| Formula | Symmetry | Functional | Remark | Energy of formation [eV/atom] | measured |
|---|---|---|---|---|---|
| tetragonal La₃Ti₂N₃O₄ | I-4m2, #119 | DFT (PBEsol) | - | -2.64 | - |
| tetragonal CaFeCoP₂ | I-4m2, #119 | PET-OMat-S (machine-learned potential) | - | -0.87 | - |
| tetragonal NiCuAl₄ | P4/mmm, #123 | PET-OMat-S (machine-learned potential) | - | -0.23 | - |
| cubic Hf₄Pt₇Ge₆ | Im-3m, #229 | DFT (r2SCAN) | doubtful: it includes the strain energy of another functional's geometry | -0.66 | - |
| YGaAl4N6 | Cm | rSCAN | doubtful: it includes the strain energy of another functional's geometry | -1.36 | - |
| monoclinic TaRuO₄ | P2₁/c, #14 | DFT-LDA | doubtful | -2.38 | - |
| β-tin nitride | - | DFT-LDA | - | -0.01 | - |
| tetragonal CGeSi₁₄ | P-42m, #111 | rSCAN | doubtful: it includes the strain energy of another functional's geometry | 0.09 | - |
| SnMoSeTe3 | P3m1 | rev-vdW-DF2 | - | -0.12 | - |
| orthorhombic Pb₃ZrSn₂O₉ | Pmm2, #25 | DFT (PBEsol) | - | -1.80 | - |
| tetragonal RbAsTe₂ | P4/mbm, #127 | DFT (r2SCAN) | - | -0.31 | - |
| tetragonal LiCuI₂ | P4/mmm, #123 | DFT (PBE) | - | -0.64 | - |
| orthorhombic lithium tantalate | Pnma, #62 | DFT (PBE) | doubtful: it includes the strain energy of another functional's geometry | -2.60 | LiTaO3 (hexagonal, R3c): formation enthalpy = -1419.2 kJ/mol (298 K) |
| hexagonal NaMgP | P6₃mc, #186 | PET-OMAD-S+D3(BJ) (machine-learned potential) | - | -0.42 | - |
| Si5C3Ge2 | I-4m2 | DFT-LDA | doubtful: it includes the strain energy of another functional's geometry | 0.21 | - |
| hexagonal AuNiIn | P6₃/mmc, #194 | SevenNet-l3i5 (machine-learned potential) | - | -0.08 | - |
| monoclinic Mn₃AgO₆ | Cc, #9 | PBE+U | - | -1.64 | - |
| rhombohedral MgCr₄S₆ | R-3, #148 | PET-OMat-S (machine-learned potential) | - | -0.73 | - |
| orthorhombic NiCu₃ | Cmme, #67 | PET-OMat-S (machine-learned potential) | - | 0.05 | - |
| Au4Ag5Sb3 | P3m1 | PET-OMat-S (machine-learned potential) | - | 0.04 | - |
| tetragonal Mg₂ScPO₂ | I4/mmm, #139 | SevenNet-0 (machine-learned potential) | - | -2.10 | - |
| rhombohedral ordered Sn₀.₅Ge₀.₅Se | R-3m, #166 | DFT (PBE) | - | -0.32 | - |
| rhombohedral BiSb₃SeTe₅ | R3m, #160 | MACE-MPA-0+D3(BJ) (machine-learned potential) | - | -0.20 | - |
| trigonal CdPbTe₂ | P3m1, #156 | SevenNet-l3i5 (machine-learned potential) | - | -0.35 | - |